DFT results

Ca₅Ag₃ [I4/mcm], neutral vacancy on the Ca sublattice, Ca-rich chemical potentials by r2SCAN meta-GGA => defect formation enthalpy ΔHf 1.1 eV
Ba₂Ta₅O₉ [P4/mmm], neutral vacancy on the O sublattice, O-rich chemical potentials by r2SCAN meta-GGA => defect formation enthalpy ΔHf 6.3 eV
LaBiO₃ [R3c], neutral vacancy on the O sublattice, O-rich chemical potentials by r2SCAN meta-GGA => defect formation enthalpy ΔHf 4.3 eV
zinc-blende CdS [F-43m], neutral vacancy on the S sublattice, S-rich chemical potentials by HSE06 hybrid DFT => defect formation enthalpy ΔHf 3.2 eV
CuAlSnSe₄ [I-4], neutral vacancy on the Se sublattice, Se-rich chemical potentials by r²SCAN+rVV10 => defect formation enthalpy ΔHf 2.1 eV
AgPtSbS₂ [Cmc2₁], neutral vacancy on the S sublattice, S-rich chemical potentials by r2SCAN meta-GGA => defect formation enthalpy ΔHf 1.5 eV
TaVI₆ [R3], neutral vacancy on the Ta sublattice, Ta-rich chemical potentials by r2SCAN meta-GGA => defect formation enthalpy ΔHf 2.2 eV
Pr₂CoN₃ [Immm], neutral vacancy on the N sublattice, N-rich chemical potentials by r²SCAN+rVV10 => defect formation enthalpy ΔHf 0.3 eV